Calculations on ordered Mg0.8Zn0.2O (R-3m) (at 12 GPa) with DFT (PBEsol) yield a minimum optical phonon frequency ω_min at the Γ point (imaginary modes negative) of 125.7 cm-1, a mean κ_lat (T = 300 K) of 22.45 W/m-K, a basal-plane (⊥ c) lattice thermal conductivity at room temperature of 27.38 W/m-K, a κL,c(300 K) of 12.59 W/m-K and an isotopically pure lattice thermal conductivity κ_pure at room temperature, averaged over x, y and z of 24.27 W/m-K.